## (001) Ca2InN surface in Cmcm, No. 63
DFT (LDA) results
surface energy per unit area: 0.77 J/m²

## (001) Sc4Se3S2 surface in C2/m, No. 12
DFT (r2SCAN) results
surface energy per unit area: 0.58 J/m²